{"compound": "alpha-quartz silica", "system": "pair made of S on the O site and a H interstitial defect, charge -1, atom: S with 2 Si at 2.02 to 2.40 Å, part of the defect", "method": "PBEsol ΔSCF on r2SCAN geometries", "remark": "such values missed their lab check, which had only other elements", "S 2p XPS chemical shift vs. S on the O site (q = 0) [eV]": -2.42}
{"compound": "2H-tungsten disulfide", "system": "H interstitial defect, 2H polytype, at the measured lattice, charge -1, atom: S with 1 H at 1.47 Å and 3 W at 2.42 to 2.71 Å, 1.5 Å from the defect", "method": "r2SCAN ΔSCF", "remark": "such values missed their lab check, which had only other elements", "ΔBE(S 2p) vs. defect-free bulk [eV]": -0.13, "S 2p BE shift due to initial-state effects, relative to the perfect lattice [eV]": -0.14, "final-state contribution to the S 2p core-level shift relative to the perfect crystal [eV]": 0.01}
{"compound": "silicon", "system": "pair made of a substitutional S atom and a substitutional Sb atom, charge +1, atom: S with 3 Si at 2.29 Å, part of the defect", "method": "r2SCAN ΔSCF", "remark": "such values missed their lab check, which had only other elements; one k-point can split like atoms by about 0.3 eV; less sure, as charge may have moved towards the hole", "S 2p XPS chemical shift vs. S on the Si site (q = 0) [eV]": 0.14, "final-state component of the S 2p CLS (vs. S_Si with q = 0) [eV]": 0.29}
{"compound": "2H-molybdenum disulfide", "space_group": "P6_3/mmc", "system": "O on the S site, 2H polytype, at the measured lattice, charge 0, atom: S with 3 Mo at 2.39 to 2.40 Å, 4.1 Å from the defect", "method": "r2SCAN ΔSCF", "remark": "such values missed their lab check, which had only other elements", "ΔBE(S 2p) vs. defect-free bulk [eV]": 0.07, "S 2p BE shift due to initial-state effects, relative to the perfect lattice [eV]": 0.05, "final-state contribution to the S 2p core-level shift relative to the perfect crystal [eV]": 0.02}